Calculated properties

Task: estimate the binary-encounter-Bethe (BEB) theory on Hartree-Fock orbitals with an ωB97M-V threshold result for gaseous HfCp2(OMe)2 (name: bis(cyclopentadienyl)dimethoxohafnium) (remark: not checked against measurements; Hartree-Fock's electronic state may differ from DFT's).
Answer: ⟨σ_ion v⟩ for Maxwellian electrons at kT_e = 2 eV 1.1e-15 m³/s, ⟨σ_ion v⟩ for Maxwellian electrons at kT_e = 3 eV 7.8e-15 m³/s, ⟨σ_ion v⟩ for Maxwellian electrons at kT_e = 5 eV 4.5e-14 m³/s and ⟨σ_ion v⟩ for Maxwellian electrons at kT_e = 10 eV 2.3e-13 m³/s

Task: estimate the binary-encounter-Bethe (BEB) theory on Hartree-Fock orbitals with an ωB97M-V threshold result for gaseous Ir(EtCp)(cod) (name: (1,5-cyclooctadiene)(ethylcyclopentadienyl)iridium) (remark: not checked against measurements; Hartree-Fock's electronic state may differ from DFT's).
Answer: ⟨σ_ion v⟩ for Maxwellian electrons at kT_e = 2 eV 1.7e-15 m³/s, ⟨σ_ion v⟩ for Maxwellian electrons at kT_e = 3 eV 1.1e-14 m³/s, ⟨σ_ion v⟩ for Maxwellian electrons at kT_e = 5 eV 6e-14 m³/s and ⟨σ_ion v⟩ for Maxwellian electrons at kT_e = 10 eV 2.9e-13 m³/s

Q: What does binary-encounter-Bethe (BEB) theory on Hartree-Fock orbitals with an ωB97M-V threshold give for gaseous AlH2(SiMe3) (name: dihydrido(trimethylsilyl)aluminium) (remark: not checked against measurements)?
A: The ⟨σ_ion v⟩ for Maxwellian electrons at kT_e = 2 eV is 5.5e-16 m³/s, the ⟨σ_ion v⟩ for Maxwellian electrons at kT_e = 3 eV is 4.1e-15 m³/s, the ⟨σ_ion v⟩ for Maxwellian electrons at kT_e = 5 eV is 2.5e-14 m³/s and the ⟨σ_ion v⟩ for Maxwellian electrons at kT_e = 10 eV is 1.2e-13 m³/s.

Task: estimate the binary-encounter-Bethe (BEB) theory on Hartree-Fock orbitals with an ωB97M-V threshold result for gaseous LaO(OH) (name: hydroxooxolanthanum) (remark: not checked against measurements; Hartree-Fock's electronic state may differ from DFT's).
Answer: ⟨σ_ion v⟩ for Maxwellian electrons at kT_e = 2 eV 4.6e-16 m³/s, ⟨σ_ion v⟩ for Maxwellian electrons at kT_e = 3 eV 3e-15 m³/s, ⟨σ_ion v⟩ for Maxwellian electrons at kT_e = 5 eV 1.6e-14 m³/s and ⟨σ_ion v⟩ for Maxwellian electrons at kT_e = 10 eV 7.1e-14 m³/s